Simulation summary

compound; symmetry; theory; density of electronic states g(E) within roughly 0.2 eV on either side of the Fermi level [states/eV per atom]; average vF [10⁵ m/s]
breithauptite (NiSb); #194; r2SCAN; 0.451; 6.611
Ti₃Sn; #221; WC; 1.428; 1.976